DFT results

Compound & System & Theory & Remark & TS Al···C distance (bond cleavage) [angstrom] & Magnitude of the TS imaginary frequency with the slab atoms held fixed [cm⁻¹] & q_Bader(ads) at the TS [e] & ZPVE correction to the forward barrier height [eV] \\
\hline
reaction Al(CH3)2Cl* → Al(CH3)Cl* + CH3* on Al-terminated γ-TiAl(110) precovered with 17.5 Al per nm² & 1.37 nm² cell & rev-vdW-DF2 & the barrier may be too high, as the path starts above the reactants' lowest state & 2.73 & 39 & -1.04 & -0.01 \\